Computed values

| formula | symmetry | case | theory | remark | log₁₀ solubility of Cl (Cl/host atomic ratio) at 100 °C | log₁₀ solubility of Cl (Cl/host atomic ratio) at 400 °C | log₁₀ solubility of Cl (Cl/host atomic ratio) at 800 °C |
|---|---|---|---|---|---|---|---|
| trigonal Al₃Ni₂ | P-3m1 | Clᵢ, P_HCl = P_H₂ = 1 bar, solid solution only, compounds not considered | r²SCAN | not checked against measurements; the lowest interstitial has a host atom off its site, which may take a high barrier to reach; in the undisturbed crystal it would dissolve less, bind to vacancies much more strongly and perhaps move faster | -44.5 | -26.6 | -18.2 |